First-principles data

Crystal & Space group & Method & Formation energy [eV per atom] \\
\hline
(C$_2$H$_5$N$_4$)(NO$_3$) & Cc, No. 9 & r²SCAN+rVV10 & -0.16 \\